Computed values

## MgCdZr2Zn2 (space group Imma)
SevenNet-l3i5 (machine-learned potential) results
remark: doubtful: it relaxed to a cell whose proportions differ from the given one's by over 8%
bulk modulus B0: 64 GPa